DFT results

With r2SCAN+rVV10, we obtain for a slab model of the monoclinic ZrO<sub>2</sub> (-111) surface (P21/c, free-standing, 6 cation layers) (bare, doped with 1 Si for Zr per 44 Å² cell, dopants in the second cation layer) (remark: not checked against measurements) a Si substitution energy referenced to α-cristobalite (taken up) and monoclinic ZrO<sub>2</sub> (given off) of 2.020 eV per Si and a change in vacuum-level discontinuity on dopant incorporation (surface near the dopants minus remote surface) of -0.14 eV.

With r2SCAN on r2SCAN+rVV10 geometries, we obtain for a slab model of the tetragonal HfO<sub>2</sub> (101) surface (P42/nmc, free-standing, 6 cation layers) (indexed on a 3.6 × 3.6 × 5.2 Å cell, 1×2 cell, bare, doped with 1 Si for Hf per 89 Å² cell, dopants in the outermost cation layer) (remark: not checked against measurements; the doped film is only metastable) a Si substitution energy referenced to α-cristobalite (taken up) and monoclinic HfO<sub>2</sub> (given off) of 0.387 eV per Si and a change in vacuum-level discontinuity on dopant incorporation (surface near the dopants minus remote surface) of 0.62 eV.